{"compound": "rhombohedral WNb3C3", "space_group": "R3m", "method": "optB86b-vdW", "average DOS within approximately ±0.2 eV of the Fermi level [states/eV per atom]": 0.386}
{"compound": "AgGeP", "space_group": "R3m", "system": "on the lattice of NaGeP", "method": "r2SCAN+rVV10", "average DOS within approximately ±0.2 eV of the Fermi level [states/eV per atom]": 0.245, "Fermi-surface average of v_F [10⁵ m/s]": 4.765}
{"compound": "orthorhombic BaCaIrAgN", "space_group": "Imma", "system": "biaxial ε_∥ = +1%, (001) plane", "method": "hybrid DFT (HSE06)", "average DOS within approximately ±0.2 eV of the Fermi level [states/eV per atom]": 0.368, "E(ε) − E(0) [meV per atom]": 2.829, "mean in-plane stress σ_∥ (positive = tensile) [GPa]": 1.986}
{"compound": "CaPd2SiAs", "space_group": "I4mm", "method": "WC", "average DOS within approximately ±0.2 eV of the Fermi level [states/eV per atom]": 0.499}
{"compound": "cubic CaLaAuGa", "space_group": "F-43m", "method": "DFT-PBEsol", "average DOS within approximately ±0.2 eV of the Fermi level [states/eV per atom]": 0.640, "Fermi-surface average of v_F [10⁵ m/s]": 4.760, "G_Hill [GPa]": 23.99, "VRH Young's modulus [GPa]": 63.57, "elastic constant C11 [GPa]": 80.61, "elastic constant C12 [GPa]": 50.29}
{"compound": "Pt3S2Se4", "space_group": "P-3m1", "method": "optB88-vdW", "average DOS within approximately ±0.2 eV of the Fermi level [states/eV per atom]": 0.196}
{"compound": "V", "space_group": "Pm-3n", "method": "BEEF-vdW", "average DOS within approximately ±0.2 eV of the Fermi level [states/eV per atom]": 1.410}
{"compound": "Ca2NiP", "space_group": "Amm2", "method": "DFT (LDA)", "average DOS within approximately ±0.2 eV of the Fermi level [states/eV per atom]": 0.620, "Fermi-surface average of v_F [10⁵ m/s]": 2.622}
{"compound": "tetragonal LaSc2Mg3", "space_group": "P4/mmm", "method": "LDA (VWN)", "average DOS within approximately ±0.2 eV of the Fermi level [states/eV per atom]": 1.153}
{"compound": "Nb2GaC MAX phase", "space_group": "P63/mmc", "system": "biaxial ε_∥ = +1.6%, (10-10) plane", "method": "DFT-PBEsol", "average DOS within approximately ±0.2 eV of the Fermi level [states/eV per atom]": 0.441, "E(ε) − E(0) [meV per atom]": 8.111, "mean in-plane stress σ_∥ (positive = tensile) [GPa]": 5.558}
{"compound": "orthorhombic LaMg", "space_group": "Cmcm", "method": "SG4", "average DOS within approximately ±0.2 eV of the Fermi level [states/eV per atom]": 1.014, "Fermi-surface average of v_F [10⁵ m/s]": 3.213}
{"compound": "hexagonal La2Al3Ge", "space_group": "P-6m2", "method": "DFT-PBEsol", "average DOS within approximately ±0.2 eV of the Fermi level [states/eV per atom]": 0.462, "intraband plasma frequency ω_p (isotropic average) [eV]": 3.533, "ab-plane unscreened plasma frequency [eV]": 3.755, "ω_p ∥ c [eV]": 3.043, "direction-averaged ρλ [10⁻¹⁶ Ω m²]": 20.45, "in-plane ρ_0 × λ (⊥ c) [10⁻¹⁶ Ω m²]": 18.43}
{"compound": "ScAg5Si", "space_group": "P4/mmm", "system": "on the lattice of ScPt5Si", "method": "rSCAN", "average DOS within approximately ±0.2 eV of the Fermi level [states/eV per atom]": 0.524}
{"compound": "A15 V3Pt", "space_group": "Pm-3n", "system": "+0.75% uniaxial strain along [110]", "method": "DFT (r2SCAN)", "average DOS within approximately ±0.2 eV of the Fermi level [states/eV per atom]": 1.372, "E(ε) − E(0) [meV per atom]": 0.618, "σ (uniaxial, tension positive) [GPa]": 1.930}
{"compound": "tetragonal AgYSn2", "space_group": "P4/mmm", "system": "same cell size and shape as MgYSn2", "method": "DFT (r2SCAN)", "average DOS within approximately ±0.2 eV of the Fermi level [states/eV per atom]": 0.431}
{"compound": "SrAgZnGa", "space_group": "R3m", "method": "r2SCAN+rVV10", "average DOS within approximately ±0.2 eV of the Fermi level [states/eV per atom]": 0.451, "Fermi-surface average of v_F [10⁵ m/s]": 6.107}
{"compound": "W4Mo", "space_group": "Fmmm", "system": "+0.8% uniaxial strain along [010]", "method": "hybrid DFT (HSE06)", "average DOS within approximately ±0.2 eV of the Fermi level [states/eV per atom]": 0.351, "E(ε) − E(0) [meV per atom]": 1.145, "σ (uniaxial, tension positive) [GPa]": 2.901}
{"compound": "tetragonal YZn2Ga2", "space_group": "I4/mmm", "method": "LDA (VWN)", "average DOS within approximately ±0.2 eV of the Fermi level [states/eV per atom]": 0.263}
{"compound": "monoclinic Mg2La2Ag3AuIn2", "space_group": "C2", "system": "same cell size and shape as Mg2La2Ag3AuAl2", "method": "TM", "average DOS within approximately ±0.2 eV of the Fermi level [states/eV per atom]": 0.709}
{"compound": "rhombohedral ZrNbC2", "space_group": "R3m", "method": "hybrid DFT (HSE06)", "average DOS within approximately ±0.2 eV of the Fermi level [states/eV per atom]": 0.416, "Fermi-surface average of v_F [10⁵ m/s]": 3.776}
{"compound": "tetragonal MgAl4", "space_group": "I4/m", "method": "DFT (r2SCAN)", "average DOS within approximately ±0.2 eV of the Fermi level [states/eV per atom]": 0.395, "intraband plasma frequency ω_p (isotropic average) [eV]": 10.28, "ab-plane unscreened plasma frequency [eV]": 10.09, "ω_p ∥ c [eV]": 10.66, "direction-averaged ρλ [10⁻¹⁶ Ω m²]": 6.565, "in-plane ρ_0 × λ (⊥ c) [10⁻¹⁶ Ω m²]": 6.742}
{"compound": "trigonal YHf2N3", "space_group": "P-3m1", "method": "DFT (LDA)", "average DOS within approximately ±0.2 eV of the Fermi level [states/eV per atom]": 0.235}
{"compound": "tetragonal InGaAsBi", "space_group": "P-4m2", "method": "DFT (r2SCAN)", "average DOS within approximately ±0.2 eV of the Fermi level [states/eV per atom]": 0.038}
{"compound": "tetragonal LuNi2Si2", "space_group": "I4/mmm", "method": "DFT (r2SCAN)", "average DOS within approximately ±0.2 eV of the Fermi level [states/eV per atom]": 0.574}
{"compound": "cubic Cu3Ti", "space_group": "Fm-3m", "method": "DFT-PBEsol", "average DOS within approximately ±0.2 eV of the Fermi level [states/eV per atom]": 0.755, "Fermi-surface average of v_F [10⁵ m/s]": 3.279, "G_Hill [GPa]": 43.89, "VRH Young's modulus [GPa]": 120.5, "elastic constant C11 [GPa]": 172.6, "elastic constant C12 [GPa]": 150.6}
{"compound": "tetragonal CrMn2Pt", "space_group": "P4/mmm", "method": "DFT (LDA)", "remark": "doubtful", "average DOS within approximately ±0.2 eV of the Fermi level [states/eV per atom]": 0.934, "Fermi-surface average of v_F [10⁵ m/s]": 3.420, "near-E_F spin polarization [%]": -21.62, "max. atomic spin moment m_s [μ_B]": 1.409}
{"compound": "Ag2CuSiTe4", "space_group": "I-42m", "system": "+1% uniaxial strain along [001]", "method": "DFT-PBEsol", "average DOS within approximately ±0.2 eV of the Fermi level [states/eV per atom]": 0.456, "E(ε) − E(0) [meV per atom]": 0.210, "σ (uniaxial, tension positive) [GPa]": 0.331}
{"compound": "cubic Y3ZrO", "space_group": "Pm-3m", "method": "hybrid DFT (HSE06)", "average DOS within approximately ±0.2 eV of the Fermi level [states/eV per atom]": 0.951}
{"compound": "tetragonal Zr2AgSi", "space_group": "P4/mmm", "system": "same cell size and shape as Zr2AgAl", "method": "HISS", "average DOS within approximately ±0.2 eV of the Fermi level [states/eV per atom]": 0.698, "Fermi-surface average of v_F [10⁵ m/s]": 4.040}
{"compound": "orthorhombic Hf2ZrIn3", "space_group": "Cmmm", "method": "AM05", "average DOS within approximately ±0.2 eV of the Fermi level [states/eV per atom]": 0.668}
{"compound": "MgYSn2", "space_group": "P4/mmm", "system": "+0.75% shear strain between [001] and [110]", "method": "rMS-RPBEl", "average DOS within approximately ±0.2 eV of the Fermi level [states/eV per atom]": 0.462, "Fermi-surface average of v_F [10⁵ m/s]": 7.145, "E(ε) − E(0) [meV per atom]": 0.131, "tangential stress [GPa]": 0.220}
{"compound": "W4Nb3Mo", "space_group": "Cm", "system": "-0.75% biaxial strain in the (001) plane", "method": "rev-vdW-DF2", "average DOS within approximately ±0.2 eV of the Fermi level [states/eV per atom]": 0.478}